DFT results

Q: What does r2SCAN give for AlPd6La (space group P4/mmm, no. 123)?
A: The elastic tensor component C11 is 170 GPa, the elastic tensor component C12 is 120 GPa, the elastic tensor component C13 is 121 GPa, the elastic tensor component C33 is 184 GPa, the elastic tensor component C44 is 54.6 GPa and the elastic tensor component C66 is 46.9 GPa.

Q: What does r2SCAN give for BiRbO2 (space group C2/c, no. 15)?
A: The elastic tensor component C46 is -4.1 GPa.

Task: estimate the r²SCAN+rVV10 result for C13H20Br2O5 (space group P1).
Answer: elastic tensor component C44 5.0 GPa, elastic tensor component C55 4.3 GPa, elastic tensor component C66 3.8 GPa, elastic tensor component C14 0.4 GPa, elastic tensor component C15 1.4 GPa and elastic tensor component C16 -0.5 GPa

Task: estimate the r2SCAN result for AgGa3Al12 (space group P4/mmm) (remark: elastically unstable).
Answer: elastic tensor component C11 115 GPa, elastic tensor component C12 46.5 GPa, elastic tensor component C13 66.0 GPa, elastic tensor component C33 151 GPa, elastic tensor component C44 31.8 GPa and elastic tensor component C66 -38.4 GPa

Task: estimate the r²SCAN+rVV10 result for C8H6CrO4 (space group P-1, no. 2).
Answer: elastic tensor component C24 0.9 GPa, elastic tensor component C25 0.6 GPa, elastic tensor component C26 1.6 GPa, elastic tensor component C34 -0.9 GPa, elastic tensor component C35 1.3 GPa and elastic tensor component C36 -0.3 GPa

Q: What does r2SCAN give for Y3Ni19B10 (space group C2/m)?
A: The elastic tensor component C46 is -2.7 GPa.

Q: What does r2SCAN give for Mo6Ti (space group R-3m, no. 166)?
A: The elastic tensor component C11 is 387 GPa, the elastic tensor component C12 is 172 GPa, the elastic tensor component C13 is 191 GPa, the elastic tensor component C33 is 351 GPa, the elastic tensor component C44 is 129 GPa and the elastic tensor component C14 is -27.6 GPa.

Q: What does r²SCAN+rVV10 give for C21H19P (space group P1, no. 1)?
A: The elastic tensor component C11 is 17.0 GPa, the elastic tensor component C12 is 6.9 GPa, the elastic tensor component C13 is 7.1 GPa, the elastic tensor component C22 is 19.1 GPa, the elastic tensor component C23 is 5.4 GPa and the elastic tensor component C33 is 34.8 GPa.

Q: What does r2SCAN give for V8Cr2Co (space group C2/m)?
A: The elastic tensor component C11 is 285 GPa, the elastic tensor component C12 is 180 GPa, the elastic tensor component C13 is 189 GPa, the elastic tensor component C22 is 290 GPa, the elastic tensor component C23 is 184 GPa and the elastic tensor component C33 is 277 GPa.

Task: estimate the r²SCAN+rVV10 result for InMgCsAs2 (space group C2/m, no. 12) (remark: elastically unstable).
Answer: elastic tensor component C46 -0.2 GPa

Task: estimate the r2SCAN result for ZrNiPtIn (space group F-43m).
Answer: elastic tensor component C11 187 GPa, elastic tensor component C12 152 GPa and elastic tensor component C44 58.8 GPa

Task: estimate the r2SCAN result for CoIr4Ga5 (space group P4/mmm).
Answer: elastic tensor component C11 361 GPa, elastic tensor component C12 157 GPa, elastic tensor component C13 183 GPa, elastic tensor component C33 309 GPa, elastic tensor component C44 84.1 GPa and elastic tensor component C66 83.9 GPa

Task: estimate the r²SCAN+rVV10 result for FeBaP (space group P4/nmm, no. 129).
Answer: elastic tensor component C11 87.0 GPa, elastic tensor component C12 6.0 GPa, elastic tensor component C13 17.6 GPa, elastic tensor component C33 42.3 GPa, elastic tensor component C44 5.7 GPa and elastic tensor component C66 41.9 GPa

Task: estimate the r2SCAN result for PdTaTiHf (space group P4mm, no. 99).
Answer: elastic tensor component C11 171 GPa, elastic tensor component C12 172 GPa, elastic tensor component C13 143 GPa, elastic tensor component C33 167 GPa, elastic tensor component C44 77.2 GPa and elastic tensor component C66 73.7 GPa

Q: What does r²SCAN+rVV10 give for C13H21NaO4 (space group P1, no. 1)?
A: The elastic tensor component C11 is 25.3 GPa, the elastic tensor component C12 is 7.0 GPa, the elastic tensor component C13 is 4.9 GPa, the elastic tensor component C22 is 18.9 GPa, the elastic tensor component C23 is 8.7 GPa and the elastic tensor component C33 is 21.5 GPa.

Task: estimate the r²SCAN+U result for TiCr2ZnO6 (space group R3, no. 146).
Answer: elastic tensor component C11 361 GPa, elastic tensor component C12 168 GPa, elastic tensor component C13 142 GPa, elastic tensor component C33 303 GPa, elastic tensor component C44 91.2 GPa and elastic tensor component C14 4.0 GPa

Q: What does r²SCAN+U give for MnP2O6 (space group C2/c)?
A: The elastic tensor component C46 is -10.3 GPa.

Task: estimate the r2SCAN result for Mn2Rh3In (space group Cmmm).
Answer: elastic tensor component C44 109 GPa, elastic tensor component C55 114 GPa and elastic tensor component C66 59.8 GPa

Q: What does r²SCAN+rVV10 give for C12H12CdCl2N2O2 (space group P-1)?
A: The elastic tensor component C11 is 34.6 GPa, the elastic tensor component C12 is 11.8 GPa, the elastic tensor component C13 is 20.1 GPa, the elastic tensor component C22 is 44.8 GPa, the elastic tensor component C23 is 19.8 GPa and the elastic tensor component C33 is 44.0 GPa.

Q: What does r²SCAN+rVV10 give for SnAg2BaSe3S (space group P1, no. 1)?
A: The elastic tensor component C44 is 15.3 GPa, the elastic tensor component C55 is 15.6 GPa, the elastic tensor component C66 is 17.2 GPa, the elastic tensor component C14 is 3.8 GPa, the elastic tensor component C15 is -5.9 GPa and the elastic tensor component C16 is -7.4 GPa.

Q: What does r²SCAN+rVV10 give for SnPtS4 (space group P2/m, no. 10)?
A: The elastic tensor component C44 is 10.5 GPa, the elastic tensor component C55 is 14.6 GPa, the elastic tensor component C66 is 61.2 GPa, the elastic tensor component C15 is 6.6 GPa, the elastic tensor component C25 is -6.5 GPa and the elastic tensor component C35 is 1.0 GPa.

Q: What does r²SCAN+rVV10 give for K3NdAs2S8 (space group C2/c)?
A: The elastic tensor component C44 is 8.0 GPa, the elastic tensor component C55 is 14.0 GPa, the elastic tensor component C66 is 9.5 GPa, the elastic tensor component C15 is 4.0 GPa, the elastic tensor component C25 is 2.2 GPa and the elastic tensor component C35 is 10.2 GPa.

Q: What does r2SCAN give for Ga10CuLa3 (space group Pmmm, no. 47)?
A: The elastic tensor component C44 is 60.6 GPa, the elastic tensor component C55 is 66.4 GPa and the elastic tensor component C66 is 50.3 GPa.

Q: What does r²SCAN+U give for Cr4Cu2CaBa4F28 (space group C2, no. 5)?
A: The elastic tensor component C44 is 9.2 GPa, the elastic tensor component C55 is 19.4 GPa, the elastic tensor component C66 is 28.0 GPa, the elastic tensor component C15 is -2.4 GPa, the elastic tensor component C25 is -0.6 GPa and the elastic tensor component C35 is -1.2 GPa.

Q: What does r2SCAN give for ordered CoAs0.25P0.75 (space group Pm, no. 6)?
A: The elastic tensor component C46 is -2.8 GPa.

Task: estimate the r2SCAN result for Zn2Ni3La2 (space group C2/m, no. 12).
Answer: elastic tensor component C46 -7.4 GPa

Q: What does r²SCAN+rVV10 give for PdSeO3 (space group P2_1/m, no. 11)?
A: The elastic tensor component C46 is -4.9 GPa.

Task: estimate the r²SCAN+rVV10 result for SnK2S3 (space group P-1, no. 2).
Answer: elastic tensor component C24 8.1 GPa, elastic tensor component C25 -1.1 GPa, elastic tensor component C26 -0.2 GPa, elastic tensor component C34 -1.2 GPa, elastic tensor component C35 0.9 GPa and elastic tensor component C36 0.4 GPa

Task: estimate the r2SCAN result for La2UN4 (space group Pbam).
Answer: elastic tensor component C11 266 GPa, elastic tensor component C12 118 GPa, elastic tensor component C13 87.3 GPa, elastic tensor component C22 210 GPa, elastic tensor component C23 114 GPa and elastic tensor component C33 265 GPa

Q: What does r²SCAN+rVV10 give for Y6SbAs2Te3 (space group C2/m, no. 12)?
A: The elastic tensor component C44 is 74.6 GPa, the elastic tensor component C55 is 37.6 GPa, the elastic tensor component C66 is 32.6 GPa, the elastic tensor component C15 is 18.3 GPa, the elastic tensor component C25 is -9.6 GPa and the elastic tensor component C35 is -7.3 GPa.

Q: What does r²SCAN+U give for Co3As2O8 (space group P2_1/c, no. 14)?
A: The elastic tensor component C46 is -1.7 GPa.

Task: estimate the r²SCAN+U result for Ba3Bi2MnO9 (space group P-3m1).
Answer: elastic tensor component C11 228 GPa, elastic tensor component C12 80.4 GPa, elastic tensor component C13 78.6 GPa, elastic tensor component C33 229 GPa, elastic tensor component C44 73.1 GPa and elastic tensor component C14 0.0 GPa